Computed values

1. hydroxylated monoclinic ZrO2 (-111) facet with 4.5 μ-OH groups per nm², Si atom (in ClH2Si; bonded to 2 H and Cl, and to 2 O of the surface) of the adsorbed product of the step O-H* + SiH2Cl2 → O-SiH2Cl* + HCl, adsorbate coverage of 0.75 per nm²: r2SCAN+rVV10 (remark: the product may have lower forms) distance from Si to its nearest bonded H neighbour 1.48 Å, longest Si–H bond length 1.61 Å, length of the Si–Cl bond 2.31 Å, shortest Si–O bond length to the surface 1.63 Å, max. Si-O bond length (adsorbate-substrate) 1.72 Å, height along the surface normal, measured from the adsorbate-free slab's topmost heavy atom 0.7 Å